First-principles data

formula	theory	remark	κAF(100 K) [W/mK]	κAF(150 K) [W/mK]	κAF(200 K) [W/mK]	κAF(250 K) [W/mK]	κAF(400 K) [W/mK]	κAF(500 K) [W/mK]
a-Ge40Se38Te22	r²SCAN+rVV10	a learned potential made the glass; this method failed its lab check; its conductivities tend to be low	0.142	0.150	0.153	0.155	0.156	0.157